DFT results

| Formula | Space group | Method | Isotropic aggregate V$_{P}$ [km/s] | Transverse acoustic velocity v$_{T}$ in polycrystalline form [km/s] | Elastic Debye temperature θ$_{D}$ [K] |
|---|---|---|---|---|---|
| triclinic Al$_{4}$GaN$_{3}$As$_{2}$ | #1 | PET-OMat-S+D3(BJ) (machine-learned potential) | 7.202 | 4.137 | 561.1 |
| Mo3As | Pm-3n | SevenNet-0 (machine-learned potential) | 5.497 | 2.398 | 325.2 |